Compound; System; Theory; Remark; min E_seg vs. substitutional solute in bulk TiSi2 (E_seg < 0: segregation favored) [eV]
Ru substituting for Ti at the coincidence interface of C54 TiSi2(001) with two sheets of graphene; one solute per 0.59 nm², 1:4 surface-cell ratio, relative rotation 0.1°, graphene under -2.8% and -3.4% strain, lattice constants a < b < c; r2SCAN+rVV10; "not checked against measurements; an idealized interface, with no sites tried inside the graphene"; -0.40
S substituting for Ti at the coincidence interface of C54 TiSi2(001) with N-terminated wurtzite AlN(000-1); one solute atom per 0.79 nm², matched at 4:9 surface cells, rotated by 0.1°, AlN strained by 2.5% and 1.9%, with a the shortest axis and c the longest; PBEsol; "not checked against measurements; an idealized interface, with no sites tried inside the AlN; the solute relaxes over 1 Å off that site"; -2.35
Ru_Si at the coincidence-site interface between C54 TiSi2(001) and 3C-SiC(111) terminated by Si; 1 solute per 0.59 nm², 3:7 surface-cell coincidence, twist 10.7°, SiC strain 1.6% and 1%, axes set so that a < b < c; PBEsol; "not checked against measurements; an idealized interface, with no sites tried inside the SiC"; -3.24
Si→As substitution at the coincident-site-lattice interface of C54 TiSi2(001) and TiN(111) with N termination; 1 solute per 1.38 nm², 7:19 surface-cell coincidence, twist 4.2°, TiN strain -3.1% and -3.6%, axes set so that a < b < c; PBEsol; "not checked against measurements; an idealized interface, with no sites tried inside the TiN"; -0.21